r2SCAN molecular dynamics gives a recoil event initiated on the sulfur sublattice of WS2 (2H, 3-fold W-coordinated, 168 atoms at 0 K, r2SCAN+rVV10 cell, knock-on direction ~3° off [11-20], 47° off a bond direction, 0.2 Å miss distance to the S atom 3.2 Å downstream, E_PKA = 24.8 eV, one trajectory) a number of surviving S vacancies of 1, a number of surviving W vacancies of 0.00, a final count of defect atoms (interstitials + shifted atoms + antisites) of 1, a N_repl (same-species replacements) of 1 and a distance between the initial and final positions of the primary knock-on atom (PKA) of 3.1 angstrom.